{"compound": "CHf4O", "space_group": "Pmm2", "method": "MACE-MPA-0 (machine-learned potential)", "ΔE_f [eV/atom]": -1.27}
{"compound": "Na6H4ClF", "space_group": "C2/m", "method": "PBEsol", "lowest zone-center optical phonon frequency (negative if imaginary) [1/cm]": 82.08, "average high-frequency dielectric constant": 2.861, "mean long-wavelength refractive index": 1.691}